Simulation summary

According to HSE06, interstitial vanadium diffusion in rutile stannic oxide (path: the lowest for long-range travel along one line, charge +3) (remark: the supercell may bias an open shell's anisotropy; not checked against measurements) has a slope of the migration barrier with tensile biaxial strain in the (001) plane of -53 meV/% and a slope of the migration barrier with tensile strain under uniaxial stress along [100] of -11 meV/%. At the HSE06 level, interstitial tungsten (W_i) diffusion in cubic scandia (path: the lowest for long-range travel, charge +2) (remark: the supercell may bias an open shell's anisotropy; not checked against measurements) shows a slope of the migration barrier with tensile biaxial strain in the (001) plane (minimum over orientations) of -136 meV/%, a slope of the migration barrier with tensile biaxial strain in the (001) plane (maximum over orientations) of 154 meV/%, a slope of the migration barrier with tensile strain under uniaxial stress along [110] (minimum over orientations) of -93 meV/% and a slope of the migration barrier with tensile strain under uniaxial stress along [110] (maximum over orientations) of 148 meV/%. According to r²SCAN, interstitial manganese (Mn_i) diffusion in alpha-aluminum oxide in R-3c (path: the lowest for long-range travel within one plane, charge +1) (remark: a change of spin could lower the barrier; a rival form or path lies close; the supercell may bias an open shell's anisotropy; not checked against measurements) has a slope of the migration barrier with tensile biaxial strain in the (001) plane of -158 meV/%, a slope of the migration barrier with tensile strain under uniaxial stress along [100] (minimum over orientations) of -144 meV/% and a slope of the migration barrier with tensile strain under uniaxial stress along [100] (maximum over orientations) of -1 meV/%.